1. bixbyite diindium trioxide, Mo substituting for In (Mo_In), charge +2, spin 1/2, on the In site with 6 O at a mean 2.19 Å, about C2 symmetry, nucleus: In with 6 O at 2.14 to 2.42 Å, 3.43 Å from the atom with the most spin, mean of 2 alike: DD-PBE0 on HSE06 geometries (remark: the isotropic part lacks core polarization) A_iso(¹¹⁵In) 57.2 MHz, anisotropic ¹¹⁵In hyperfine interaction constant b (A∥ = a + 2b) 0.97 MHz